Calculated properties

Task: estimate the rev-vdW-DF2 on r2SCAN+rVV10 geometries result for the reaction Hf-O + H2 → Hf-H + H-O of one molecule with one Hf-O bond in amorphous phase of La₂Hf₂O₇ (reaction at the bond whose TS lies lowest of those examined) (remark: barely checked against measurements; a learned potential made the glass; probably about 0.2 eV too low, to judge by coupled cluster on molecules; the search is unsure in glasses with a metal; the molecule may have easier ways to react).
Answer: activation barrier (from the molecule's lowest state beside the bond) 0.10 eV

Q: What does DD-PBE0 on HSE06 geometries give for N on P's site next to a vacancy of P in zinc-blende GaP (F-43m) (charge 0, spin 1/2, about C1 symmetry, nucleus: Ga with 1 N at 2.03 Å and 3 P at 2.38 to 2.40 Å, 3.39 Å from the atom with the most spin) (remark: this charge is never the stable one)?
A: The net spin on the atom (in its Voronoi cell) is 0.017 electrons.

Task: estimate the HSE06 result for a Zr atom (bonded to 6 O at 2.01 to 2.24 Å; 2.4 Å from the defect's centre; 1.5 Å into the orthorhombic Hf0.5Zr0.5O2 from the interface) at an O vacancy (charge +2; at the interface) in a stack of interface model of orthorhombic Hf₀.₅Zr₀.₅O₂(100) on a-Al₂O₃ (remark: one small model of the interface; the alloy is an ordered stand-in).
Answer: intrinsic-atomic-orbital (IAO) charge of Zr (ground state) 1.60 e

Task: estimate the LDA result for a bilayer of MoSSe (S-Mo-Se from the bottom) on MoSSe (Se-Mo-S from the bottom) in AbA BcB stacking (under a vertical pressure of 2 GPa, sites lettered from the bottom, anions in capitals) (remark: not checked against measurements).
Answer: valence band maximum relative to the vacuum above -4.607 eV and conduction band minimum relative to the vacuum above -4.028 eV

Q: What does r2SCAN+rVV10 give for perovskite BaTiO₃ with 1 Ba replaced by Sr and 1 Ti by Hf in a supercell of 8 formula units (one SQS realization, zero-stress geometry, s.g. R3m) (remark: not checked against measurements)?
A: The mean bond length of Ba is 2.842 Å, the shortest bond of Ba is 2.752 Å, the effective coordination number of Ba is 11.9, the largest displacement of Ba from its ideal site is 0.10 Å, the mean bond length of Sr is 2.791 Å and the shortest bond of Sr is 2.676 Å.

Task: estimate the r2SCAN on HSE06 geometries result for O on N's site next to Zr on Al's site in wurtzite AlN (P63mc) (charge -1, spin 1/2, about Cs symmetry, nucleus: O with 3 Al at 1.78 to 1.96 Å and 1 Zr at 2.11 Å, part of the defect, 2.11 Å from the atom with the most spin).
Answer: net spin on the atom (in its Voronoi cell) 0.006 electrons

Q: What does CCSD(T) with measured sublimation enthalpies and rev-vdW-DF2's formation energy of the solid give for the reaction Ni(CH2CHCH2)2(g) + 4 SiH4(g) → NiSi2(s) + 2 SiH3CH2CHCH2(g) + 5 H2(g)?
A: The reaction enthalpy at 298 K is -2.70 eV.

Q: What does r²SCAN give for an O atom (bonded to 4 In at 2.11 to 2.23 Å) in In₂O₃ (amorphous) (melt-quench model no. 5, without defects) (remark: such values missed their lab check; a learned potential made the glass)?
A: The quadrupole coupling C_Q of ¹⁷O is -2.64 MHz and the field-gradient asymmetry η is 0.75.

Q: What does CCSD(T) with measured sublimation enthalpies give for the reaction Pt(CH3)2(CO)2(g) + 2 (CH3)2NNH2(g) → Pt(s) + 2 CH3NCH2(g) + 2 HCN(g) + 2 CO(g) + 5 H2(g)?
A: The reaction enthalpy at 298 K is 2.81 eV.

Q: What does rev-vdW-DF2 give for an ordered monolayer of the phosphonic acid C10H6F17O3P (R-PO(OH)2 → RPO3H* + ½ H2, R = 1H,1H,2H,2H-perfluorodecyl) on bare (110)-oriented NiAl surface (surface density 2.89 molecules per nm², 1 in each cell) (remark: this kind of calculation missed its lab check)?
A: The monolayer thickness (from the uncoated surface's top atom to the molecules', not counting H) is 13.0 Å.

Q: What does HSE06 give for a carbon vacancy near the interface of SiO₂ with the two polar faces of 4H-SiC in model 3 (site bound to 4 Si in 4H-SiC, 1.2 Å from interface 1, where its (0001) silicon face meets SiO₂) (remark: one site in one model; a metastable level; the defect moves or rebonds away from this site; this method missed its lab check)?
A: The transition level above valence band of amorphous SiO2 (+1/0) is 3.71 eV and the transition level below conduction band of amorphous SiO2 (+1/0) is 3.76 eV.

Q: What does rev-vdW-DF2 give for Mo(CH₃NCH₂)* dissociation to Mo* + CH₃NCH₂* on the Si-terminated (110) surface of Mo₃Si with a precoverage of 17.7 Si per nm² (lateral cell area: 1.35 nm²) (remark: this method puts whole depositions too far uphill; the surface itself rearranges; an adsorbed state may be short-lived; the search may have missed a lower arrangement of the layer)?
A: The reaction energy (each species adsorbed separately) is 0.07 eV.